DFT results

Cleavage along the (11-20) plane of lithium metatantalate (LiTaO3) (space group R3c, rhombohedral) (LiNbO3-type structure, a cut that shares one atomic plane's atoms between the two sides, with Li and Ta outermost on both sides) was studied in r2SCAN (remark: this cut was chosen for its relaxed work, and a flat one may break fewer bonds), where its bonds cut per unit area of the cleavage plane equals 29.3 per nm².

Within a collision-limit estimate on ωB97M-V//PBE0-D3(BJ) with Lindemann falloff, the gas-phase reaction SiI3OCH(CH2N(CH3)2)(CH3) → SiI2OCH(CH2N(CH3)2)(CH3) + I (remark: not checked against measurements) is found to have a lg(k_upper / s⁻¹) at 300 °C, 100 Pa of N2 of -5.6.